Simulation summary

peracetic acid oxidation of the Si-H bond of SiF3-H in water (extra explicit H2O: 3, etchant: 1 mol/L, reaction type: multistep oxidation) was studied in B3LYP-D4/C-PCM (remark: this method missed its lab check; B3LYP-D4 and ωB97M-V disagree, so the saddle may be misplaced), where its Gibbs free energy rise ΔG (25 °C, between the two barrier-defining points of ωB97M-V) equals 43.1 kJ/mol. the cleavage of the Zr–O bond of the zirconium silicate cluster model Zr(OH)3-OSi(OH)3 by OH⁻ in water (explicit solvation by 3 extra waters, 1 molar etchant, hydrolytic mechanism) was studied in B3LYP-D4/C-PCM (remark: this method missed its lab check; the metal has fewer neighbors than in many solids, so may react far more easily than its film; the metal may hold too few waters; ωB97M-V's barriers on metals are below measured ones; forms with a further bridge, which can be much lower, were left out), where its Gibbs free energy rise ΔG (25 °C, between the two barrier-defining points of ωB97M-V) equals 45.9 kJ/mol. H2F3⁻ attack on SiH(SiH3)2-H (a cluster representing silicon) with Si–H cleavage in water (3 additional explicit water molecules, 1 M etchant, associative mechanism) was studied in B3LYP-D4/C-PCM (remark: this method missed its lab check), where its Gibbs free energy rise ΔG (25 °C, between the two barrier-defining points of ωB97M-V) equals 96.2 kJ/mol. the breaking of the Zr-O bond in a cluster model of ZrO2, Zr(OH)3-OZr(OH)3, by HF with H3O⁺ participation in the aqueous phase (1 M pre-complexed etchant, +3 explicit H2O, new metal-ligand bond forms first) was studied in B3LYP-D4/C-PCM (remark: this method missed its lab check; the metal has fewer neighbors than in many solids, so may react far more easily than its film; the metal may hold too few waters; ωB97M-V's barriers on metals are below measured ones; forms with a further bridge, which can be much lower, were left out), where its Gibbs free energy rise ΔG (25 °C, between the two barrier-defining points of ωB97M-V) equals 48.6 kJ/mol.